- sinoite (disilicon dinitride oxide), H_i-H_i pair, +1 charge state, S = 1/2, symmetry close to C1: DD-PBE0 on HSE06 geometries (remark: this charge is never the stable one) total hydrogen spin population 0.81 electrons, total nitrogen spin population 0.12 electrons, total oxygen spin population 0.07 electrons, total silicon spin population 0.00 electrons
- diamond cubic silicon (space group Fd-3m), v_Si-H_i pair, charge q = -1, electron spin 1, symmetry ≈ C_3v: r²SCAN on HSE06 geometries (remark: the ground state is unsure) total hydrogen spin population 0.09 electrons, total silicon spin population 1.91 electrons
- α-quartz silicon dioxide, N_O-H_i pair, -1 charge state, S = 1/2, symmetry close to C1: PBEsol on HSE06 geometries (remark: this charge is never the stable one) total hydrogen spin population 0.24 electrons, total nitrogen spin population 0.07 electrons, total oxygen spin population 0.39 electrons, total silicon spin population 0.30 electrons
- monoclinic hafnia (space group P2_1/c), Ti_Hf-H_i pair, 0 charge state, S = 1/2, symmetry close to C1: DFT-HSE06 total hydrogen spin population 0.01 electrons, total hafnium spin population 0.01 electrons, total oxygen spin population 0.07 electrons, total titanium spin population 0.90 electrons
- ordered Hf0.5Zr0.5O2 (space group Pc), H_i defect, ferroelectric orthorhombic phase with alternating (001) planes of Hf and Zr, q = 0, S = 1/2, near-C1 symmetry: PBEsol on HSE06 geometries (remark: this charge is never the stable one) total hydrogen spin population 0.18 electrons, total hafnium spin population 0.11 electrons, total oxygen spin population 0.28 electrons, total zirconium spin population 0.42 electrons
- beta-silicon nitride, Si_N-H_i pair, charge state +1, total spin 1/2, N site with CN = 3 (avg. N–Si 1.74 Å), point group ≈ Cs: DFT-HSE06 (remark: this charge is never the stable one) total hydrogen spin population 0.00 electrons, total nitrogen spin population 0.39 electrons, total silicon spin population 0.61 electrons
- monoclinic zirconium dioxide (space group P2_1/c), H_i-H_i pair, -1 charge state, S = 1/2, symmetry close to C1: PBEsol on HSE06 geometries (remark: this charge is never the stable one) total hydrogen spin population 0.02 electrons, total oxygen spin population 0.30 electrons, total zirconium spin population 0.68 electrons
- hafnon (hafnium orthosilicate), N_O-H_i pair, -1 charge state, S = 1/2, symmetry close to C1: DFT-HSE06 (remark: this charge is never the stable one) total hydrogen spin population 0.01 electrons, total hafnium spin population 0.69 electrons, total nitrogen spin population 0.00 electrons, total oxygen spin population 0.25 electrons, total silicon spin population 0.04 electrons
- anatase titania, N_O-H_i pair, +1 charge state, S = 1/2, symmetry close to Cs: r²SCAN on HSE06 geometries (remark: this charge is never the stable one) total hydrogen spin population 0.05 electrons, total nitrogen spin population 0.75 electrons, total oxygen spin population 0.24 electrons, total titanium spin population -0.04 electrons